DFT results

When SnScO2 (R-3m) (lattice parameters set to InSnO2 values) is calculated with DFT (r2SCAN), the mean distance to the closest neighbouring atom is 2.208 Å and the average distance from the Sc site to its 6 nearest neighbors is 2.161 Å. When AgCuZr4 (P4/mmm) (lattice parameters set to Zr4AuAg values) is calculated with DFT (r2SCAN), the mean distance to the closest neighbouring atom is 2.988 Å and the average distance from the Cu site to its 12 nearest neighbors is 3.025 Å. We ran DFT (r2SCAN) on Al5AgNbTi (P4/mmm) (lattice parameters set to TiNbCuAl5 values) and found that its mean distance to the closest neighbouring atom is 2.687 Å and its average distance from the Ag site to its 12 nearest neighbors is 2.803 Å. When ZnZr3N4 (I4/mmm) (on the lattice of MgZr3N4) is calculated with DFT (r2SCAN), the mean distance to the closest neighbouring atom is 2.264 Å and the average distance from the Zn site to its 6 nearest neighbors is 2.264 Å. We ran DFT (r2SCAN) on GaCdCuS3 (Cm) (lattice parameters set to CuCdAlS3 values) and found that its mean distance to the closest neighbouring atom is 2.307 Å and its average distance from the Ga site to its 4 nearest neighbors is 2.303 Å. We ran r2SCAN+rVV10 on WO2Cl2 (Pmc2_1) ((100) in-plane biaxial strain of -3%, no out-of-plane cell relaxation) and found that its mean distance to the closest neighbouring atom is 1.979 Å, its smallest first-neighbour distance of tungsten is 1.752 Å and its largest W–ligand distance in the first coordination shell is 1.784 Å. When Mg2SbN (R-3m) (lattice parameters set to Mg2BiN values) is calculated with DFT (r2SCAN), the mean distance to the closest neighbouring atom is 2.448 Å and the average distance from the Sb site to its 12 nearest neighbors is 3.307 Å. We ran DFT (r2SCAN) on PtBe5 (F-43m) (+2.25% shear, axes [001] and [110]) and found that its mean distance to the closest neighbouring atom is 2.210 Å, its smallest first-neighbour distance of beryllium is 2.085 Å and its largest Be–ligand distance in the first coordination shell is 2.611 Å. When Y4Se3S3 (Pmc21) (on the lattice of La4Se3S3) is calculated with hybrid DFT (HSE06), the mean distance to the closest neighbouring atom is 2.844 Å and the average first-shell bond length around the Y site is 3.043 Å. When SnCaSr2Te2Se2 (P2/m) (+3.6% shear, axes [001] and [010]) is calculated with DFT (r2SCAN), the mean distance to the closest neighbouring atom is 3.129 Å, the smallest first-neighbour distance of tin is 3.123 Å and the largest Sn–ligand distance in the first coordination shell is 3.197 Å. We ran DFT (r2SCAN) on Hf3N2 (R-3m) (lattice parameters set to Ti3N2 values) and found that its mean distance to the closest neighbouring atom is 2.124 Å and its average first-shell bond length around the Hf site is 2.127 Å. When AlTiIrNb (F-43m) (lattice parameters set to NbIrCuAl values) is calculated with DFT (r2SCAN), the mean distance to the closest neighbouring atom is 2.668 Å and the average distance from the Ti site to its 8 nearest neighbors is 2.668 Å. We ran DFT (r2SCAN) on AlGa3AsSb3 (Pmm2) ((100) in-plane biaxial strain of +2.4%, no out-of-plane cell relaxation) and found that its mean distance to the closest neighbouring atom is 2.604 Å, its smallest first-neighbour distance of gallium is 2.539 Å and its largest Ga–ligand distance in the first coordination shell is 2.730 Å. When WP2 (Cmc2_1) ((100) in-plane biaxial strain of +2%, no out-of-plane cell relaxation) is calculated with DFT (r2SCAN), the mean distance to the closest neighbouring atom is 2.296 Å, the smallest first-neighbour distance of phosphorus is 2.190 Å and the largest P–ligand distance in the first coordination shell is 2.190 Å. We ran DFT (r2SCAN) on ZnCu3Y2 (R-3m) (lattice parameters set to Y2Ir3Zn values) and found that its mean distance to the closest neighbouring atom is 2.704 Å and its average distance from the Cu site to its 12 nearest neighbors is 2.893 Å. We ran DFT (r2SCAN) on CuZnHgBSe4 (I-4) (on the lattice of CuZnHgBS4) and found that its mean distance to the closest neighbouring atom is 2.135 Å and its average first-shell bond length around the Se site is 1.988 Å. We ran DFT (r2SCAN) on Au2AgTeSe3I (Cm) (lattice parameters set to AgAu2TeSe3Br values) and found that its mean distance to the closest neighbouring atom is 2.547 Å and its average distance from the I site to its 2 nearest neighbors is 2.809 Å. When Ni3In (P63/mmc) (-2.4% uniaxial strain along [1-100], other dimensions held) is calculated with DFT (r2SCAN), the mean distance to the closest neighbouring atom is 2.491 Å, the smallest first-neighbour distance of nickel is 2.456 Å and the largest Ni–ligand distance in the first coordination shell is 2.823 Å. We ran DFT (r2SCAN) on CoMn2Si (F-43m) (lattice parameters set to Mn2RuSi values) (remark: doubtful: a control may not isolate what it is meant to, or may not be quite as described) and found that its mean distance to the closest neighbouring atom is 2.511 Å and its average distance from the Co site to its 8 nearest neighbors is 2.511 Å. When Al2GaPAs2 (I-4m2) ((001) in-plane biaxial strain of +3.6%, no out-of-plane cell relaxation) is calculated with DFT (PBEsol), the mean distance to the closest neighbouring atom is 2.475 Å, the smallest first-neighbour distance of arsenic is 2.501 Å and the largest As–ligand distance in the first coordination shell is 2.506 Å. We ran DFT (r2SCAN) on corundum-type V2O3 ((10-10) in-plane biaxial strain of -3.6%, no out-of-plane cell relaxation) and found that its mean distance to the closest neighbouring atom is 1.908 Å, its smallest first-neighbour distance of vanadium is 1.907 Å and its largest V–ligand distance in the first coordination shell is 2.035 Å. When ScC2 (P6/mmm) (lattice parameters set to ScB2 values) is calculated with DFT (PBEsol), the mean distance to the closest neighbouring atom is 2.039 Å and the average distance from the C site to its 3 nearest neighbors is 1.805 Å. We ran hybrid DFT (HSE06) on SnGaCuTe4 (I-4) (lattice parameters set to CuAlSnTe4 values) and found that its mean distance to the closest neighbouring atom is 2.646 Å and its average distance from the Ga site to its 4 nearest neighbors is 2.643 Å. We ran DFT (r2SCAN) on Sn2In2Ca (P-3m1) (lattice parameters set to CaIn2Ge2 values) and found that its mean distance to the closest neighbouring atom is 2.828 Å and its average distance from the Sn site to its 7 nearest neighbors is 2.921 Å. We ran DFT (r2SCAN) on SnLiBr3 (P2_1/m) (+3.38% shear, axes [100] and [010]) and found that its mean distance to the closest neighbouring atom is 2.669 Å, its smallest first-neighbour distance of bromine is 2.531 Å and its largest Br–ligand distance in the first coordination shell is 3.138 Å. When Pt2Pd3 (I4/mmm) (+1.5% biaxial strain in the (110) plane, other dimensions held) is calculated with DFT (r2SCAN), the mean distance to the closest neighbouring atom is 2.789 Å, the smallest first-neighbour distance of palladium is 2.788 Å and the largest Pd–ligand distance in the first coordination shell is 2.814 Å. We ran DFT (r2SCAN) on Hf4AlPC2 (P-6m2) (on the lattice of Hf4InPC2) and found that its mean distance to the closest neighbouring atom is 2.448 Å and its average distance from the Al site to its 12 nearest neighbors is 3.216 Å. When SiGeN2O (P1) ((001) in-plane biaxial strain of +1.5%, no out-of-plane cell relaxation) is calculated with hybrid DFT (HSE06), the mean distance to the closest neighbouring atom is 1.709 Å, the smallest first-neighbour distance of silicon is 1.640 Å and the largest Si–ligand distance in the first coordination shell is 1.756 Å. When Al2InN3 (I-4m2) (ε = +3% along [110], all other strain components zero) is calculated with DFT (r2SCAN), the mean distance to the closest neighbouring atom is 1.965 Å, the smallest first-neighbour distance of aluminum is 1.925 Å and the largest Al–ligand distance in the first coordination shell is 1.937 Å. We ran hybrid DFT (HSE06) on VFe4AlSi2 (R-3m) (-2.25% biaxial strain in the (10-10) plane, other dimensions held) and found that its mean distance to the closest neighbouring atom is 2.328 Å, its smallest first-neighbour distance of vanadium is 2.314 Å and its largest V–ligand distance in the first coordination shell is 2.370 Å. We ran DFT (r2SCAN) on half-Heusler YPdSb (F-43m) (-3.6% biaxial strain in the (001) plane, other dimensions held) and found that its mean distance to the closest neighbouring atom is 2.780 Å, its smallest first-neighbour distance of palladium is 2.780 Å and its largest Pd–ligand distance in the first coordination shell is 2.780 Å. We ran DFT (r2SCAN) on IrCoGe2 (Pmc2_1) (lattice parameters set to RuIrGe2 values) and found that its mean distance to the closest neighbouring atom is 2.416 Å and its average distance from the Co site to its 6 nearest neighbors is 2.457 Å.